First-principles data

| compound | space group | method | remark | Pockels coefficient (r33) [pm/V] | Pockels coefficient (r13) [pm/V] | Pockels coefficient (r51) [pm/V] | Pockels coefficient (r22) [pm/V] |
|---|---|---|---|---|---|---|---|
| rhombohedral MgS (magnesium monosulfide) | R3m | DFT (r2SCAN) | signs depend on the cell's orientation | 0.72 | -0.22 | -0.19 | -0.08 |